Simulation summary

strontium iridium aluminum silicide (Sr2Ir2AlSi) in P4mm, tetragonal, under biaxial strain of -4.5% in the (001) plane, other dimensions fixed by DFT (PBEsol) (remark: without LO-TO splitting) → highest optical phonon frequency at Γ 397 cm-1
barium silver titanium fluoride (BaAg2TiF8) in P2/m, monoclinic by r2SCAN meta-GGA (remark: without LO-TO splitting) → highest optical phonon frequency at Γ 591 cm-1
Pb2 S3 Se1 Zn2 in R-3m, rhombohedral by PET-OMAD-S (machine-learned potential) (remark: without LO-TO splitting) → highest optical phonon frequency at Γ 264 cm-1
As1 Ba1 O6 Rh1 in P312, trigonal by SOGGA (remark: without LO-TO splitting) → highest optical phonon frequency at Γ 682 cm-1